Calculated properties

MS-B86bl predicts that a neutral Fe vacancy (V_Fe) (site 1 of 3) in Fe₇Ir [I4/mmm, #139] (iron-rich, 32 atoms/cell) (remark: doubtful: it includes the strain energy of another functional's geometry) has a defect formation energy of 2.04 eV. optPBE-vdW gives alpha-Ti [P63/mmc] a density of states within about 0.4 eV of the Fermi level of 1.356 states/eV per atom.